- reaction Hf(N(CH3)2)CpN* → Hf(N(CH3)2)(Cp)* + N* on Hf/N-terminated HfN(100): RPBE//rev-vdW-DF2 activation barrier relative to the adsorbed reactant 2.67 eV
- freestanding rutile-type GeO2 (P42/mnm) nanosheet with (101) faces and a thickness of 6 cation layers, 2×1 supercell, 6 H2O adsorbed on each surface per 46 Å² cell: r2SCAN+rVV10 (remark: the same calculation in HSE06 missed its lab check; some molecules are loosely bound and turn easily; sensitive to the arrangement of H; the k-mesh can miss a band edge) mean bulk-based ionization potential (IP) of the top and bottom surfaces 6.28 eV